{"compound": "Rb4Au2BrCl", "space_group": "P2/m", "method": "r²SCAN+rVV10 shifted to the HSE06 gap", "refractive index extrapolated to infinite wavelength": 1.87, "high-frequency relative permittivity": 3.50, "real part of the complex refractive index at 589 nm": 1.97, "long-wavelength birefringence": 0.031, "birefringence at a wavelength of 589 nm": 0.061, "Abbe value": 11}
{"compound": "C5H9NO6P2S", "space_group": "P-1, No. 2", "method": "r²SCAN+rVV10 shifted to the HSE06 gap", "refractive index extrapolated to infinite wavelength": 1.72, "high-frequency relative permittivity": 2.96, "real part of the complex refractive index at 589 nm": 1.75, "long-wavelength birefringence": 0.178, "birefringence at a wavelength of 589 nm": 0.199, "Abbe value": 38}
{"compound": "Mn4CrO8", "space_group": "C2/m", "method": "r²SCAN+U shifted to the HSE06 gap", "refractive index extrapolated to infinite wavelength": 2.37, "high-frequency relative permittivity": 5.62, "real part of the complex refractive index at 589 nm": 2.67, "long-wavelength birefringence": 0.422, "birefringence at a wavelength of 589 nm": 0.713, "threshold energy for direct absorption of 1 per micrometer [eV]": 2.46}
{"compound": "ordered CdTe0.25Se0.75", "space_group": "Pmm2, No. 25", "method": "r²SCAN+rVV10 shifted to the HSE06 gap", "refractive index extrapolated to infinite wavelength": 2.56, "high-frequency relative permittivity": 6.54, "real part of the complex refractive index at 589 nm": 2.75, "long-wavelength birefringence": 0.001, "birefringence at a wavelength of 589 nm": 0.037, "threshold energy for direct absorption of 1 per micrometer [eV]": 1.44}
{"compound": "ScLiCs2At6", "space_group": "Fm-3m, No. 225", "method": "r²SCAN shifted to the HSE06 gap + spin-orbit coupling", "refractive index extrapolated to infinite wavelength": 2.21, "high-frequency relative permittivity": 4.86, "real part of the complex refractive index at 589 nm": 2.48, "threshold energy for direct absorption of 1 per micrometer [eV]": 2.36, "calculated offset of the absorption onset above the band gap [eV]": 0.03, "threshold energy for direct absorption of 10 per micrometer [eV]": 2.57}
{"compound": "TiNb3O6", "space_group": "R-3", "method": "r²SCAN+U shifted to the HSE06 gap", "refractive index extrapolated to infinite wavelength": 3.01, "high-frequency relative permittivity": 9.07, "real part of the complex refractive index at 589 nm": 3.51, "long-wavelength birefringence": 0.146, "birefringence at a wavelength of 589 nm": 0.397, "threshold energy for direct absorption of 1 per micrometer [eV]": 1.54}
{"compound": "ThTl2Br4Cl2", "space_group": "C2/m, No. 12", "method": "r²SCAN+rVV10 shifted to the HSE06 gap", "refractive index extrapolated to infinite wavelength": 2.00, "high-frequency relative permittivity": 4.00, "real part of the complex refractive index at 589 nm": 2.06, "long-wavelength birefringence": 0.045, "birefringence at a wavelength of 589 nm": 0.051, "Abbe value": 22}
{"compound": "Ca3NaSb2H", "space_group": "Immm, No. 71", "method": "r²SCAN+rVV10 shifted to the HSE06 gap", "refractive index extrapolated to infinite wavelength": 2.76, "high-frequency relative permittivity": 7.64, "real part of the complex refractive index at 589 nm": 3.28, "long-wavelength birefringence": 0.141, "birefringence at a wavelength of 589 nm": 0.274, "threshold energy for direct absorption of 1 per micrometer [eV]": 1.91}
{"compound": "VPb2O2F5", "space_group": "P-1, No. 2", "method": "r²SCAN shifted to the HSE06 gap", "refractive index extrapolated to infinite wavelength": 1.95, "high-frequency relative permittivity": 3.79, "real part of the complex refractive index at 589 nm": 2.00, "long-wavelength birefringence": 0.225, "birefringence at a wavelength of 589 nm": 0.259, "Abbe value": 23}
{"compound": "C10H6F4O4", "space_group": "P21/c, No. 14", "method": "r²SCAN+rVV10 shifted to the HSE06 gap", "refractive index extrapolated to infinite wavelength": 1.69, "high-frequency relative permittivity": 2.86, "real part of the complex refractive index at 589 nm": 1.74, "long-wavelength birefringence": 0.136, "birefringence at a wavelength of 589 nm": 0.151, "Abbe value": 20}
{"compound": "Cs2V2O6·H2O", "space_group": "Pbcm", "method": "r²SCAN shifted to the HSE06 gap", "refractive index extrapolated to infinite wavelength": 1.74, "high-frequency relative permittivity": 3.03, "real part of the complex refractive index at 589 nm": 1.78, "long-wavelength birefringence": 0.061, "birefringence at a wavelength of 589 nm": 0.062, "Abbe value": 29}
{"compound": "KCoO2", "space_group": "P4/nmm", "method": "r²SCAN+U shifted to the HSE06 gap", "refractive index extrapolated to infinite wavelength": 1.93, "high-frequency relative permittivity": 3.73, "real part of the complex refractive index at 589 nm": 2.01, "long-wavelength birefringence": 0.172, "birefringence at a wavelength of 589 nm": 0.187, "Abbe value": 14}
{"compound": "FeSi4P4", "space_group": "P1", "method": "r²SCAN shifted to the HSE06 gap", "refractive index extrapolated to infinite wavelength": 3.61, "high-frequency relative permittivity": 13.0, "real part of the complex refractive index at 589 nm": 4.13, "long-wavelength birefringence": 0.158, "birefringence at a wavelength of 589 nm": 0.240, "threshold energy for direct absorption of 1 per micrometer [eV]": 2.35}
{"compound": "GaNaSeS", "space_group": "I212121, No. 24", "method": "r²SCAN+rVV10 shifted to the HSE06 gap", "refractive index extrapolated to infinite wavelength": 2.20, "high-frequency relative permittivity": 4.84, "real part of the complex refractive index at 589 nm": 2.30, "long-wavelength birefringence": 0.076, "birefringence at a wavelength of 589 nm": 0.073, "Abbe value": 16}
{"compound": "WO2Br2", "space_group": "Cc, No. 9", "method": "r²SCAN+rVV10 shifted to the HSE06 gap", "refractive index extrapolated to infinite wavelength": 2.45, "high-frequency relative permittivity": 5.99, "real part of the complex refractive index at 589 nm": 2.91, "long-wavelength birefringence": 0.552, "birefringence at a wavelength of 589 nm": 1.133, "threshold energy for direct absorption of 1 per micrometer [eV]": 2.31}
{"compound": "TaAg2CsS4", "space_group": "Ama2, No. 40", "method": "r²SCAN+rVV10 shifted to the HSE06 gap", "refractive index extrapolated to infinite wavelength": 2.23, "high-frequency relative permittivity": 4.95, "real part of the complex refractive index at 589 nm": 2.35, "long-wavelength birefringence": 0.086, "birefringence at a wavelength of 589 nm": 0.097, "Abbe value": 12}
{"compound": "AlCuCsF6", "space_group": "Pnma, No. 62", "method": "r²SCAN shifted to the HSE06 gap", "refractive index extrapolated to infinite wavelength": 1.45, "high-frequency relative permittivity": 2.11, "real part of the complex refractive index at 589 nm": 1.46, "long-wavelength birefringence": 0.038, "birefringence at a wavelength of 589 nm": 0.042, "Abbe value": 89}
{"compound": "BiRb4F", "space_group": "Cmcm, No. 63", "method": "r²SCAN shifted to the HSE06 gap + spin-orbit coupling", "refractive index extrapolated to infinite wavelength": 2.76, "high-frequency relative permittivity": 7.62, "real part of the complex refractive index at 589 nm": 2.27, "long-wavelength birefringence": 0.051, "birefringence at a wavelength of 589 nm": 0.280, "threshold energy for direct absorption of 1 per micrometer [eV]": 0.53}
{"compound": "CuAgCl6", "space_group": "P-1, No. 2", "method": "r²SCAN+rVV10 shifted to the HSE06 gap", "refractive index extrapolated to infinite wavelength": 2.23, "high-frequency relative permittivity": 4.97, "long-wavelength birefringence": 1.140, "birefringence at a wavelength of 589 nm": 1.916, "threshold energy for direct absorption of 1 per micrometer [eV]": 1.67, "calculated offset of the absorption onset above the band gap [eV]": 0.05}
{"compound": "Al4InSe7", "space_group": "Pmn21, No. 31", "method": "r²SCAN+rVV10 shifted to the HSE06 gap", "refractive index extrapolated to infinite wavelength": 2.48, "high-frequency relative permittivity": 6.15, "real part of the complex refractive index at 589 nm": 2.67, "long-wavelength birefringence": 0.092, "birefringence at a wavelength of 589 nm": 0.231, "threshold energy for direct absorption of 1 per micrometer [eV]": 1.20}
{"compound": "BaH4Se3", "space_group": "Pmc21, No. 26", "method": "r²SCAN+rVV10 shifted to the HSE06 gap", "refractive index extrapolated to infinite wavelength": 2.06, "high-frequency relative permittivity": 4.23, "real part of the complex refractive index at 589 nm": 2.14, "long-wavelength birefringence": 0.149, "birefringence at a wavelength of 589 nm": 0.183, "Abbe value": 18}
{"compound": "FeMg2BiO6", "space_group": "R3, No. 146", "method": "r²SCAN+U shifted to the HSE06 gap", "refractive index extrapolated to infinite wavelength": 2.17, "high-frequency relative permittivity": 4.71, "real part of the complex refractive index at 589 nm": 2.30, "long-wavelength birefringence": 0.040, "birefringence at a wavelength of 589 nm": 0.038, "threshold energy for direct absorption of 1 per micrometer [eV]": 3.06}
{"compound": "LiNi(SO4)F", "space_group": "P-1", "method": "r²SCAN+U shifted to the HSE06 gap", "refractive index extrapolated to infinite wavelength": 1.62, "high-frequency relative permittivity": 2.63, "real part of the complex refractive index at 589 nm": 1.64, "long-wavelength birefringence": 0.022, "birefringence at a wavelength of 589 nm": 0.023, "Abbe value": 69}
{"compound": "PuAcNa2Se4", "space_group": "P2/m, No. 10", "method": "r²SCAN+rVV10 shifted to the HSE06 gap", "refractive index extrapolated to infinite wavelength": 2.27, "high-frequency relative permittivity": 5.14, "real part of the complex refractive index at 589 nm": 2.41, "long-wavelength birefringence": 0.172, "birefringence at a wavelength of 589 nm": 0.272, "threshold energy for direct absorption of 1 per micrometer [eV]": 2.47}
{"compound": "MgLaRbS3", "space_group": "Cmcm, No. 63", "method": "r²SCAN+rVV10 shifted to the HSE06 gap", "refractive index extrapolated to infinite wavelength": 2.05, "high-frequency relative permittivity": 4.22, "real part of the complex refractive index at 589 nm": 2.13, "long-wavelength birefringence": 0.110, "birefringence at a wavelength of 589 nm": 0.128, "Abbe value": 18}
{"compound": "Y4Te2SeS4", "space_group": "C2/m, No. 12", "method": "r²SCAN+rVV10 shifted to the HSE06 gap", "refractive index extrapolated to infinite wavelength": 2.64, "high-frequency relative permittivity": 6.95, "real part of the complex refractive index at 589 nm": 2.90, "long-wavelength birefringence": 0.232, "birefringence at a wavelength of 589 nm": 0.395, "threshold energy for direct absorption of 1 per micrometer [eV]": 2.43}
{"compound": "Ta5Y11O28", "space_group": "Pm, No. 6", "method": "r²SCAN shifted to the HSE06 gap", "refractive index extrapolated to infinite wavelength": 2.13, "high-frequency relative permittivity": 4.55, "real part of the complex refractive index at 589 nm": 2.30, "long-wavelength birefringence": 0.108, "birefringence at a wavelength of 589 nm": 0.282, "threshold energy for direct absorption of 1 per micrometer [eV]": 2.16}
{"compound": "La2H2TeSe", "space_group": "P-3m1, No. 164", "method": "r²SCAN shifted to the HSE06 gap", "refractive index extrapolated to infinite wavelength": 2.73, "high-frequency relative permittivity": 7.47, "real part of the complex refractive index at 589 nm": 2.97, "long-wavelength birefringence": 0.039, "birefringence at a wavelength of 589 nm": 0.046, "threshold energy for direct absorption of 1 per micrometer [eV]": 2.70}
{"compound": "ScPaCa2P4", "space_group": "P2/m, No. 10", "method": "r²SCAN shifted to the HSE06 gap", "refractive index extrapolated to infinite wavelength": 3.51, "high-frequency relative permittivity": 12.3, "real part of the complex refractive index at 589 nm": 3.80, "long-wavelength birefringence": 0.309, "birefringence at a wavelength of 589 nm": 0.498, "threshold energy for direct absorption of 1 per micrometer [eV]": 0.98}
{"compound": "IrZnSr2O6", "space_group": "I4/m, No. 87", "method": "r²SCAN shifted to the HSE06 gap", "refractive index extrapolated to infinite wavelength": 2.50, "high-frequency relative permittivity": 6.23, "real part of the complex refractive index at 589 nm": 3.02, "long-wavelength birefringence": 0.057, "birefringence at a wavelength of 589 nm": 0.202, "threshold energy for direct absorption of 1 per micrometer [eV]": 2.16}
{"compound": "PuCa3Br8", "space_group": "R-3m, No. 166", "method": "r²SCAN+rVV10 shifted to the HSE06 gap", "refractive index extrapolated to infinite wavelength": 1.87, "high-frequency relative permittivity": 3.51, "real part of the complex refractive index at 589 nm": 1.89, "long-wavelength birefringence": 0.125, "birefringence at a wavelength of 589 nm": 0.201, "threshold energy for direct absorption of 1 per micrometer [eV]": 1.66}
{"compound": "MgNaRbTe2", "space_group": "I-4m2, No. 119", "method": "r²SCAN+rVV10 shifted to the HSE06 gap", "refractive index extrapolated to infinite wavelength": 2.20, "high-frequency relative permittivity": 4.82, "real part of the complex refractive index at 589 nm": 2.35, "long-wavelength birefringence": 0.021, "birefringence at a wavelength of 589 nm": 0.041, "Abbe value": 9.2}